Simulation summary

Task: estimate the GGA-PBEsol result for ordered CuTe0.5Se0.5 in #156.
Answer: density of states within about 0.4 eV of the Fermi level 0.340 states/eV per atom

Task: estimate the DFT-LDA result for Sb (antimony) in #65.
Answer: density of states within about 0.4 eV of the Fermi level 0.535 states/eV per atom